r2SCAN ΔSCF on r2SCAN+rVV10 geometries run on bare W(110), surface W atom (bonded to H and 10 W, and to Al of the adsorbate; level with the adsorbate-free surface's top heavy atom) beside the adsorbed product of the step AlHMe2 → AlMe2* + H*, coverage 0.88 per nm² (remark: its lab check passed, but had no case like this; the product may have lower forms) finished: core-level W 4f7/2 binding energy (from the Fermi level, calibrated to one measured line) = 31.25 eV, core-level W 4f7/2 binding-energy shift (relative to the substrate's own line) = -0.14 eV, initial-state part of the W 4f7/2 shift (relative to the substrate's own line) = 0.06 eV, final-state (screening) part of the W 4f7/2 shift (relative to the substrate's own line) = -0.20 eV